First-principles data

Compound; Symmetry; Case; Functional; Result
Si2ON2; Cmc2_1; selenium atom occupying a nitrogen lattice site; hybrid DFT (HSE06); "distance from the Se atom to its nearest neighbour, Si (charge +1) 2.21 Å; displacement of the Se atom from the lattice site (charge +1) 0.94 Å; distance from the Se atom to its nearest neighbour, Si (charge -1) 2.19 Å; displacement of the Se atom from the lattice site (charge -1) 2.28 Å; distance from the Se atom to its nearest neighbour, Si (charge -3) 2.42 Å; displacement of the Se atom from the lattice site (charge -3) 2.22 Å"
Si-I; -; selenium on a lattice site; hybrid DFT (HSE06); "distance from the Se atom to its nearest neighbour, Si (charge +1) 2.48 Å; displacement of the Se atom from the lattice site (charge +1) 0.01 Å; distance from the Se atom to its nearest neighbour, Si (charge 0) 2.47 Å; displacement of the Se atom from the lattice site (charge 0) 0.03 Å"